Calculated properties

Q: What does r²SCAN on HSE06 geometries give for substitutional carbon paired with fluorine in an interstitial position in diamond cubic elemental silicon [Fd$\bar{3}$m] (charge 0, spin 1/2, about Cs symmetry, nucleus: Si with 4 Si at 2.33 to 2.36 Å, 3.47 Å from the atom with the most spin, mean of 2 alike) (remark: this charge is never the stable one; probably depends on the cell's size; the isotropic part lacks core polarization)?
A: The isotropic HFCC of ²⁹Si is -19.8 MHz and the ²⁹Si anisotropic HFCC A$_{aniso}$ (A∥ = A$_{iso}$ + 2A_aniso) is -0.34 MHz.